First-principles data

C<sub>4</sub>Nb<sub>5</sub>Mo<sub>3</sub> (#8); PET-MAD-S 1.6 (machine-learned potential); bulk modulus B<sub>0</sub>: 226 GPa
CdAt<sub>2</sub> (#122); rev-vdW-DF2; bulk modulus B<sub>0</sub>: 11 GPa
W3Mo6MnCr2 (Imm2); MACE-MPA-0 (machine-learned potential); bulk modulus B<sub>0</sub>: 306 GPa
WZr<sub>3</sub>C<sub>4</sub> (tungsten zirconium carbide) (#38); PET-OMAD-S (machine-learned potential); bulk modulus B<sub>0</sub>: 172 GPa